Q: What does r2SCAN give for an ordinary Si-O bond near the interface of HfO2 with Si(001) (0.4 Å into the Si from interface 1, the upper (001) face of Si against HfO2, total charge 0, reaction: Si-O + H2 → Si-H + H-O) (remark: one path at one site in one model; not checked against measurements)?
A: The energy of the initial state relative to the neutral site alone and H2 in the gas is 0.41 eV, the energy of the transition state relative to the neutral site alone and H2 in the gas is 2.55 eV and the energy of the final state relative to the neutral site alone and H2 in the gas is 2.44 eV.